DFT results

Formula	Space group	Case	Method	Remark	Result
wurtzite GaN	P63mc	Cd on Ga's site next to a vacancy of Ga, net spin 2 μB at charge 0 and 3 μB at charge -1, in a metastable form at charge 0	hybrid DFT (HSE06)	the same atoms are lower as another defect; may be a broken-symmetry spin state; the spin is unsure; the carrier changes its orbital on the way; such barriers missed their lab check, and real ones can be far lower	Marcus capture barrier (hole capture at charge -1) 0.18 eV
monoclinic HfO2	P21/c	Si on Hf's site next to a vacancy of O, on the O site with 3 Hf neighbours at a mean 2.08 Å, net spin 0 μB at charge +2 and 1 μB at charge +1	HISS	one charge is never the lowest (negative U); the host also self-traps holes; such barriers missed their lab check, and real ones can be far lower	Marcus capture barrier (hole capture at charge +1) 2.02 eV
4H-SiC	P63mc	P on C's site next to interstitial C, on the quasi-cubic site of C, net spin 0 μB at charge +3 and 1 μB at charge +2, in a metastable form at charge +3	HISS	it has rearranged away from the named sites; the pair isn't bound at some charges; the carrier changes its orbital on the way; one vibration describes it poorly; such barriers missed their lab check, and real ones can be far lower	Marcus capture barrier (electron capture at charge +3) 1.32 eV; classical capture barrier from the configuration-coordinate curves (hole capture at charge +2) 0.08 eV; Marcus capture barrier (hole capture at charge +2) 0.02 eV